Calculated properties

[r²SCAN + T-matrix and Boltzmann transport] bixbyite In2O3 in Ia-3, Fe on In's site, S6-symmetric In site, neutral, 5 unpaired electrons, 1e20 defects/cm³ (remark: this method missed its lab check; leaves out scattering by the defect's spin or reorientation): lattice contribution to the thermal conductivity at 200 K = 22.2 W/(m K), lattice contribution to the thermal conductivity at 400 K = 9.45 W/(m K), lattice contribution to the thermal conductivity at 600 K = 6.26 W/(m K)
[PBEsol + Landauer transport] Σ3 (111) symmetric tilt grain boundary about the [1-10] axis in CsCl-type NiAl, with Co substituting for Al, boundary loaded with 3.52 solute atoms per nm² (remark: the same calculation in r2SCAN missed its lab check on pure metals' clean boundaries; what a magnetic solute adds depends strongly on the functional; may not be converged): segregation-induced change in GB specific resistance = 0.534 fΩ m², Sharvin-corrected specific resistance = 1.21 fΩ m², 1 − T̄ (T̄ = mean electron transmission probability) = 56.8 %, area-normalized Landauer conductance = 0.4682 ×10¹⁵ S/m²
[r²SCAN] amorphous indium gallium zinc oxide with an atomic ratio of In:Ga:Zn = 1:4:1, Ga atom (bonded to 4 O; 2.42 Å from the defect) (the higher in shift of 2 such) at interstitial H (charge -1; as a hydroxyl; nearest metals Ga at 2.4 Å, Ga at 2.4 Å, Ga at 2.4 Å, Ga at 2.5 Å and Ga at 2.8 Å) (remark: not checked against measurements; a learned potential made the glass; it may ionize in a larger cell; metals trap two of the electrons, and in HSE06 such forms are almost never as stable as charge +1; without the cell's charged background, about 0.2 eV higher per unit of positive charge; with the core hole its sign may differ): Ga 1s BE shift (initial state only) vs. mean Ga BE of the defect-free film = 0.71 eV, initial-state ΔBE(Ga 1s) vs. the same atom without the defect = 0.19 eV
[rev-vdW-DF2 on r²SCAN+rVV10 geometries] amorphous SiOCN with 11% H (modelled as Si40O40N18C10H14), reaction Si-O + HF → Si-F + H-O of one molecule with one Si-O bond, at one 1.63 Å bond picked as typical, with the attacked Si bonded to 2 O, 1 N and 1 C, and the leaving O to 2 Si at an angle of 126° to the bond (remark: the same calculation in r2SCAN+rVV10 missed its lab check on reaction energies; the glass is a bond-switching model; the attacked bond doesn't fully break): ΔEr with respect to the isolated gas molecule and the empty glass host (exothermic if < 0) = 0.57 eV
[r²SCAN with a full core hole] amorphous InGaZnO4 of low density (5.24 g/cm³), O atom (neighbours Ga at 1.84 Å (which has 4 O), Zn at 1.88 Å (3 O), In at 2.15 Å (5 O); 2.98 Å from the defect) at an O vacancy (charge +2; the missing O was bonded to 1 In, 1 Ga and 1 Zn; nearest metals In at 2.2 Å, Zn at 2.2 Å, Ga at 2.8 Å, Zn at 3.1 Å and In at 3.5 Å), 1 eV broadening, energy scale calibrated to ZnO's measured peak (remark: such values missed their lab check; a learned potential made the glass; includes a lasting rearrangement of the glass): leading-edge position of the O K-edge XAS at σ_abs = 0.25 Mb = 531.98 eV, O K-edge absorption centroid position in the 528–548 eV window = 538.55 eV, O K-edge XANES peak energy (peak 1 of 4) = 533.3 eV, position of the 2nd of 4 oxygen K-edge absorption peaks = 536.5 eV, hν at O K-edge XAS peak 3 of 4 = 542.0 eV, location of the 4th of 4 maxima in the O K-edge absorption cross-section = 544.1 eV
[PBEsol on r²SCAN+rVV10 geometries] a (100) superlattice of rutile TiO2 and HfO2, 2 and 2 cation planes in turn, stress-free, space group Pc, the ideal rutile cell's axes (remark: not checked against measurements): mean Born effective charge Z*aa of Ti = 5.11 e, mean Ti BEC along b = 5.87 e, avg. Ti Born effective charge (BEC, cc component) = 6.20 e, mean Born effective charge Z*aa of Hf = 6.25 e, mean Hf BEC along b = 5.63 e, avg. Hf Born effective charge (BEC, cc component) = 6.22 e
[RPBE//rev-vdW-DF2] surface step MoO2Cl2* + B* → MoO2Cl* + BCl* on an Mo(110) slab carrying 23.2 preadsorbed B atoms per nm², 1.12 nm² surface supercell (remark: the barrier may be far too high, as the path may not begin at the reactant's lowest pose): activation barrier with respect to the separately adsorbed reactants = 1.87 eV
[HSE06] 4H-carborundum, H_i, 4H structure, net charge +1 (remark: rough, as an atom is too loosely held to be harmonic): smallest eigenvalue of the on-site force-constant matrix of H = 1.0 eV/Å², on-site force constant of H along the intermediate principal axis = 4.0 eV/Å², largest eigenvalue of the on-site force-constant matrix of H = 25.6 eV/Å²
[r²SCAN] amorphous indium-zinc oxide (1:5 In:Zn), O atom (bonded to 1 In and 3 Zn; 3.33 Å from the defect) at interstitial H (charge -1; as a hydroxyl; nearest metals Zn at 2.3 Å, Zn at 2.3 Å, Zn at 2.6 Å, Zn at 2.7 Å and Zn at 2.9 Å) (remark: such values missed their lab check; a learned potential made the glass; it may ionize in a larger cell; metals trap two of the electrons, and in HSE06 such forms are almost never as stable as charge +1): NQCC C_Q for ¹⁷O = 2.75 MHz, asymmetry parameter of the nuclear quadrupole interaction = 0.51
[LAK] ScGe in Cmcm (remark: not checked against measurements): ρ₀λ product along a (constant mean free path approximation) = 50.9 ×10⁻¹⁶ Ω m², ρ₀λ product along b (constant mean free path approximation) = 28.9 ×10⁻¹⁶ Ω m², c-axis ρ₀λ figure of merit in the constant-mean-free-path approximation = 7.38 ×10⁻¹⁶ Ω m², orientation-averaged ρ₀λ figure of merit in the constant-mean-free-path approximation = 15.8 ×10⁻¹⁶ Ω m²
[RPBE on rescaled r²SCAN geometries] an extra F atom in amorphous Ru50Ta50, in one cell, at the most stable site, with nearby atoms Ta 2.12, Ta 2.17, Ta 2.21, Ta 2.23 Å away, without zero-point energy (remark: not checked against measurements; a learned potential made the glass): solution energy E_sol at the lowest-energy site (per atom, referenced to F2 gas) = -1.36 eV
[RPBE] oxygen vacancy near the interface of germanium (001) with GeO2, 0.6 Å into the amorphous GeO2 from interface 1, total charge 0, reaction: Ge-Ge + H2O → Ge-OH + H-Ge (remark: one path at one site in one model; an end point may not be fully relaxed; may include a change elsewhere in the stack; the path dips below its start; not checked against measurements): initial-state energy, EIS, with the lone neutral site and H2O in the gas phase as the energy zero = 0.66 eV
[HSE06] H interstitial in amorphous Ga2O3, average over 15 sites with 2 Ga around the site (remark: a learned potential made the glass; not checked against measurements; in r2SCAN it would probably ionise first at some sites): lowest Em for one H jump from metal to metal, charge -1 = 1.03 eV
[RPBE on rescaled r²SCAN geometries] tetragonal niobium monophosphide in No. 109, freestanding [100]-oriented nanowire, 0.78 nm in diameter,, 10 atoms per unit cell, composition Nb5P5, T = 300 K, transport along the wire axis (remark: not checked against measurements): ballistic-limit conductance (chemical potential shift Δμ = -0.2 eV) = 4.74 G₀, ballistic-limit conductance (chemical potential shift Δμ = -0.1 eV) = 3.06 G₀, ballistic-limit conductance (chemical potential shift Δμ = +0.1 eV) = 3.98 G₀, ballistic-limit conductance (chemical potential shift Δμ = +0.2 eV) = 4.01 G₀
[LAK on r²SCAN geometries] amorphous In-Ga-Zn oxide (In:Ga:Zn = 3:1:1), O atom (bonded to 2 In and 1 Ga; 3.83 Å from the defect) at interstitial H (charge +1; as a hydroxyl; nearest metals Ga at 2.6 Å, In at 2.6 Å, In at 2.6 Å, In at 3.0 Å and Zn at 3.2 Å) (remark: such values missed their lab check; a learned potential made the glass): NQCC C_Q for ¹⁷O = -2.94 MHz
[HSE06] monoclinic P21/c Hf0.5Zr0.5O2 with 12.5% cation-site Cr doping and 3.12% of O sites vacant for charge compensation, zero pressure, one Hf14Zr14Cr4O62 SQS (remark: not checked against measurements): mean electronic dielectric constant = 4.43
[RPBE] vacant O site near the boundary between non-crystalline SiO2 and non-crystalline InGaZnO4 (model 2), 1.8 Å into the amorphous SiO2 from interface 1, total charge 0, reaction: Si-Si + a free H atom → Si• + H-Si, or a bridge of H (remark: one path at one site in one model; may include a change elsewhere in the stack; not checked against measurements): ΔE‡ (forward) = 0.06 eV, reverse activation energy = 2.14 eV, reaction energy, ΔE = -2.08 eV
[HSE06] an N vacancy near the interface of Si3N4 on Si(001), 3.7 Å into the amorphous Si3N4 from interface 1, at a site bonded to 3 Si (remark: one site in one model): net spin magnetic moment in charge state 0 = 1 μB, R_min(Si-Si) across the vacancy (charge 0) = 2.48 Å, highest Hirshfeld atomic spin density, on Si, q = 0 = 0.32 μB
[ωB97M-V/SMD//B3LYP-D4 with no outer waters] aqueous conversion of [Hf(C2H5O7P2)(OH)(H2O)3] (pentagonal bipyramidal, singlet, ligand bound by 3 phosphoryl O, protonated at alcohol O and phosphoryl O) to [Hf(C2H5O7P2)(OH)(H2O)4] (dodecahedral, singlet, ligand bound by 3 phosphoryl O, protonated at alcohol O and phosphoryl O), balanced by liquid water; ligand, in any protonation state: 1-hydroxyethane-1,1-diphosphonate (remark: not checked against measurements): standard Gibbs energy change (ΔG°, 25 °C) = 5.3 kJ mol⁻¹
[CCSD(T)//ωB97X-D3(BJ)] gaseous TaHF, name: fluorohydridotantalum (remark: not checked against measurements; a ground state's spin is unsure): vertical IE = 7.85 eV, adiabatic IE = 7.56 eV, vertical first electron affinity = 1.13 eV, adiabatic electron affinity = 1.21 eV
[r²SCAN ΔSCF on r²SCAN+rVV10 geometries] (2×1)-reconstructed Si(100) surface with one Si–NH2 and one Si–H per dimer, all Si–NH2 on the same side of the row, C atom (in C2H4O2; bonded to 2 O and C, and to Si of the surface) of reacted acetic acid (inserted into a surface Si-Si bond), surface coverage 0.85 nm⁻² (remark: other products may be lower): BE(C 1s) relative to E_vac of the surface prior to adsorption (single-line experimental calibration) = 291.35 eV
[rev-vdW-DF2//r²SCAN+rVV10] F2 adsorption complex on OH-covered amorphous HfO2, with 6.7 OH groups/nm², coverage 0.84 per nm², reacted: split into 2 × F (on Hf), 1 F-F bond opened (remark: not checked against measurements; one small patch, and a learned potential made the glass): reactive adsorption energy from the gas (negative if exothermic) = -3.79 eV
[PBEsol on r²SCAN geometries] hexagonal tantalum mononitride in No. 187, solute Cu atoms, chemical potentials bounded by the elemental phases or spontaneous vacancy formation, competing compounds not considered (remark: not checked against measurements; this route is in doubt): equilibrium interstitial diffusion activation energy Q in the Ta-rich limit, measured from its lowest-energy site = 7.63 eV, equilibrium interstitial diffusion activation energy Q in the N-rich limit, measured from its lowest-energy site = 10.30 eV
[rev-vdW-DF2] CH3C(CH2)(CH3)N on Si-terminated tetragonal MoSi2(112) with 7.3 preadsorbed N atoms per nm², 1.24 nm² surface supercell (remark: this method missed its lab check on clean surfaces; the surface itself rearranges; the layer rearranges into a higher form than its reference, and a lower one may exist; the layer has a lower arrangement that the search missed; may include a further rebuilding of the surface): formation energy relative to CH4(g), NH3(g) and H2(g) = 1.77 eV, adsorption energy penalty vs. the clean surface (positive = weaker binding) = -0.05 eV